Task: estimate the OFR2 result for Hf6CoS2 in P-62m.
Answer: ΔE_f -0.7 eV atom⁻¹

Task: estimate the DFT-r2SCAN result for Fe8Al2Si in C2/m (NM calculation).
Answer: DOS near E_F (about ±0.4 eV) 1.363 states/eV per atom

Q: What does r2SCAN+D3(BJ) give for ordered MoS0.5Se1.5 in P3m1?
A: The compression modulus is 54 GPa.

Task: estimate the SevenNet-l3i5 (machine-learned potential) result for cubic perovskite KNiF3 (-0.75% (001) biaxial strain).
Answer: energy relative to the unstrained structure 0.751 meV per atom and average in-plane normal stress (+ tensile, − compressive) -1.202 GPa

Task: estimate the DFT-r2SCAN result for LaRhPdSbAs in P4/nmm (-4.5% (001) biaxial strain).
Answer: unit cell dimension a 4.318 angstrom, lattice parameter c 10.68 angstrom, theoretical density 9.087 g/cm^3, mean nearest-neighbor separation 2.693 angstrom, minimum distance from As to its nearest neighbors 2.448 angstrom and largest As–ligand distance in the first coordination shell 2.448 angstrom

Q: What does DFT-PBEsol give for SnC9Si2 in P-4m2 (uniaxially strained by +1.2% along [110])?
A: The mean atomic volume is 9 Å3/atom.

Q: What does DFT-HSE06 give for KB6 in Pm-3m?
A: The DOS near E_F (about ±0.2 eV) is 0.134 states/eV per atom, the Hill-averaged shear modulus G_H is 115.2 GPa, the Young's modulus (Voigt–Reuss–Hill average) is 271.6 GPa, the elastic tensor component C11 is 379.1 GPa, the elastic tensor component C12 is 21.37 GPa and the elastic tensor component C44 is 85.22 GPa.

Q: What does r2SCAN-L give for CsPbBr3 in I4/mcm?
A: The relative energy vs. the Pnma polymorph is 12.89 meV per atom.